Within PBEsol + non-self-consistent spin-orbit coupling on rescaled r2SCAN geometries, a free-standing 0.85 nm thick (110) film of AuAl2 (Fm-3m) (4 atomic layers, 300 K, current along [001]) (remark: not checked against measurements) is found to have a G_ball/W of 6.69 G₀/nm, a G_ballistic/A of 0.611 ×10¹⁵ S/m², a (G_bal/A)/(G_bal/A)_bulk of 0.924 and a conductivity relative to bulk at the same constant relaxation time of 0.543.
Within PBEsol + non-self-consistent spin-orbit coupling on rescaled r2SCAN geometries, a free-standing 2.29 nm thick (110) film of OsSi (Pm-3m) (11 atomic layers, 300 K, current along [1-10]) (remark: not checked against measurements) is found to have a G_ball/W of 9.89 G₀/nm, a G_ballistic/A of 0.335 ×10¹⁵ S/m², a (G_bal/A)/(G_bal/A)_bulk of 0.980 and a conductivity relative to bulk at the same constant relaxation time of 0.506.
Within DFT (r2SCAN), a self-supporting film (orientation (10-10), thickness 1.84 nm) of trigonal Cu2Al3 (P-3m1, No. 164) (16 atomic layers thick, Al-terminated top and bottom, current in the [0001] direction at 300 K) (remark: not checked against measurements) is found to have a G_ball/W of 9.53 G₀/nm, a G_ballistic/A of 0.400 ×10¹⁵ S/m², a (G_bal/A)/(G_bal/A)_bulk of 0.753 and a conductivity relative to bulk at the same constant relaxation time of 0.447.
A self-supporting film (orientation (001), thickness 0.39 nm) of tetragonal ditungsten nitride (W2N) (I41/amd, No. 141) (6 atomic layers, both faces W-terminated and cut 0.14 Å above the next N layer, T = 300 K, current along the less conductive in-plane <100> axis) was studied in PBEsol on rescaled r2SCAN geometries (remark: not checked against measurements), where its ballistic conductance per unit width for a Fermi level shift of -0.2 eV equals 1.68 G₀/nm, its ballistic conductance per unit width for a Fermi level shift of -0.1 eV equals 1.25 G₀/nm, its ballistic conductance per unit width for a Fermi level shift of +0.1 eV equals 2.84 G₀/nm and its ballistic conductance per unit width for a Fermi level shift of +0.2 eV equals 2.93 G₀/nm.